DFT results

DFT-r2SCAN gives Mg2CdGeO4 (Cm) a mean electron mass of 0.50 electron masses. MACE-MPA-0 (machine-learned potential) predicts that Ag2Co2Ru3 (#12) has a volume of 14.3 Å³ per atom. MACE-MPA-0 (machine-learned potential) gives PbZn2S3 (P3m1) a lowest optical phonon at the zone centre (negative if imaginary) of 21.66 cm⁻¹. B3LYP gives C2H4S2 (#33) (+0.75% [010]/[100] shear strain) (remark: doubtful: the cell may not be fully relaxed) a computed smallest direct gap of 3.669 eV. HSE12s predicts that Ba3SrMg4 (P4/mmm) has a density of states within about 0.2 eV of the Fermi level of 0.731 states/eV per atom. DFT-PBEsol predicts that HgMg3S6Zn2 (#8) has a computed band gap of 1.76 eV. vdW-DF2 gives Ag2InSbSe4 (#40) (remark: doubtful: it includes the strain energy of another functional's geometry) an energy of formation of -0.19 eV per atom. r²SCAN-L gives FOTb (#67) a net moment of 0.00 μB per atom. SevenNet-0 (machine-learned potential) gives Al3In2P7Tl2 (#160) (remark: without LO-TO splitting) a top optical phonon of 413 cm⁻¹. DFT-PBEsol gives ordered NbSe0.5S0.5 (#8) (+1% biaxial strain parallel to (001)) a density of states within about 0.4 eV of the Fermi level of 0.643 states/eV per atom, an energy relative to the unstrained cell of 3.042 meV/atom and a mean in-plane stress, positive in tension of 3.263 GPa. HISS gives C8H9NTe (#2) a computed band gap of 2.82 eV. AM05 predicts that Ge6SiSn5 (#156) (-3% biaxial strain parallel to (0001), zero out-of-plane strain) has a computed band gap of 0.00 eV.